Simulation summary

Task: estimate the PBE result for In2AgKSe4 (I-4, No. 82) (remark: doubtful: the cell and its end members may not have kept one structure).
Answer: mixing enthalpy with respect to I-42d AgInSe2 and I-42d KInSe2 49.10 meV per atom